Simulation summary

Formula  Symmetry  Method  Remark  Result  measured
VNiSi2 (vanadium nickel silicide)  Cmmm  r2SCAN  -  maximum local magnetic moment 0.93 μB; μ_0M 0.00 T; absolute spin polarisation at the Fermi level 0.00 %; min(E_non-FM) − E_FM -6 meV per magnetic atom  -
Sr2GaCrPO3  P4/nmm  r2SCAN  -  maximum local magnetic moment 2.64 μB; μ_0M 0.00 T; absolute spin polarisation at the Fermi level 0.00 %; min(E_non-FM) − E_FM -133 meV per magnetic atom  -
KLaFe12O20  F23  r²SCAN+U  -  maximum local magnetic moment 3.65 μB; μ_0M 0.00 T; min(E_non-FM) − E_FM -286 meV per magnetic atom  -
CoTe  P4/nmm  r²SCAN+rVV10  -  maximum local magnetic moment 1.57 μB; μ_0M 0.00 T; absolute spin polarisation at the Fermi level 0.00 %; min(E_non-FM) − E_FM -23.1 meV per magnetic atom  -
Mg2CoSe3 (magnesium cobalt selenide)  P2/m  r²SCAN+rVV10  -  maximum local magnetic moment 2.27 μB; μ_0M 0.00 T; min(E_non-FM) − E_FM -106 meV per magnetic atom  -
NiSc2SbO6  R-3  r²SCAN+U+rVV10  -  maximum local magnetic moment 1.68 μB; μ_0M 0.00 T; min(E_non-FM) − E_FM -2 meV per magnetic atom  -
LiNiOF  Pmmn  r²SCAN+U  -  maximum local magnetic moment 1.67 μB; μ_0M 0.00 T; min(E_non-FM) − E_FM -38 meV per magnetic atom  -
W3MnCo4B4 (tungsten manganese cobalt boride)  Pm  r2SCAN  -  maximum local magnetic moment 2.78 μB; μ_0M 0.00 T; absolute spin polarisation at the Fermi level 0.00 %; min(E_non-FM) − E_FM -8 meV per magnetic atom  -
Ca3Y7Co9RuC10  P2  r2SCAN  -  maximum local magnetic moment 1.50 μB; μ_0M 0.00 T; absolute spin polarisation at the Fermi level 0.00 %; min(E_non-FM) − E_FM -47 meV per magnetic atom  -
Ba2GaO3 (barium gallium oxide)  P6_3mc  r2SCAN  -  maximum local magnetic moment 0.23 μB; μ_0M 0.00 T; min(E_non-FM) − E_FM -32 meV per magnetic atom  -
Zn2InCrS5 (zinc indium chromium sulfide)  Cm  r²SCAN+rVV10  -  maximum local magnetic moment 2.83 μB; μ_0M 0.00 T; min(E_non-FM) − E_FM -8 meV per magnetic atom  -
YSc2Ge (yttrium scandium germanide)  P4_2/n  r2SCAN  -  maximum local magnetic moment 0.28 μB; μ_0M 0.00 T; absolute spin polarisation at the Fermi level 0.00 %; min(E_non-FM) − E_FM -4 meV per magnetic atom  -
Y8Si (yttrium silicide)  C2/m  r2SCAN  -  maximum local magnetic moment 0.58 μB; μ_0M 0.01 T; absolute spin polarisation at the Fermi level 5 %  -
CuHf2O5 (copper hafnium oxide)  P2_1/c  r2SCAN  -  maximum local magnetic moment 0.64 μB; μ_0M 0.00 T; min(E_non-FM) − E_FM -21 meV per magnetic atom  -
CoNi2 intermetallic  Pnma  r2SCAN  -  maximum local magnetic moment 1.99 μB; μ_0M 1.21 T; absolute spin polarisation at the Fermi level 73 %; min(E_non-FM) − E_FM 57 meV per magnetic atom  -
Pt2IrO6 (platinum iridium oxide)  Pnnm  r2SCAN  the magnetic order is undecided  maximum local magnetic moment 0.40 μB; μ_0M 0.12 T; absolute spin polarisation at the Fermi level 92 %; min(E_non-FM) − E_FM 2.2 meV per magnetic atom  -
CuHfF2 (copper hafnium fluoride)  P-4  r2SCAN  the magnetic order is undecided  maximum local magnetic moment 0.07 μB; μ_0M 0.00 T; absolute spin polarisation at the Fermi level 1 %; min(E_non-FM) − E_FM 1 meV per magnetic atom  -
SrCa2In2N4 (strontium calcium indium nitride)  Cm  r2SCAN  -  maximum local magnetic moment 0.25 μB; μ_0M 0.00 T; absolute spin polarisation at the Fermi level 0.00 %; min(E_non-FM) − E_FM -38 meV per magnetic atom  -
MgPdV2O6  C2/m  r²SCAN+U  the magnetic order is undecided  maximum local magnetic moment 0.39 μB; μ_0M 0.03 T; absolute spin polarisation at the Fermi level 68 %; min(E_non-FM) − E_FM 0.0 meV per magnetic atom  -
ScTi4Co3Pd12 intermetallic  R3m  PBEsol  the magnetic order is undecided  maximum local magnetic moment 1.11 μB; μ_0M 0.12 T; absolute spin polarisation at the Fermi level 78 %; min(E_non-FM) − E_FM 3 meV per magnetic atom  -
MnFe intermetallic  Imma  r2SCAN  -  maximum local magnetic moment 3.54 μB; μ_0M 0.00 T; absolute spin polarisation at the Fermi level 0.00 %; min(E_non-FM) − E_FM -75 meV per magnetic atom  -
CoPd2ZrO6 (cobalt palladium zirconium oxide)  C2/m  r²SCAN+U  the magnetic order is undecided  maximum local magnetic moment 2.58 μB; μ_0M 0.00 T; absolute spin polarisation at the Fermi level 0.00 %; min(E_non-FM) − E_FM -3 meV per magnetic atom  -
La5Ir3 intermetallic  R-3m  r2SCAN  the magnetic order is undecided  maximum local magnetic moment 0.03 μB; μ_0M 0.03 T; absolute spin polarisation at the Fermi level 10 %  -
CaCuO2 (calcium copper oxide)  P4/mmm  HSE06  -  maximum local magnetic moment 0.65 μB; μ_0M 0.00 T  ordered moment = 0.51 μB (for Cu)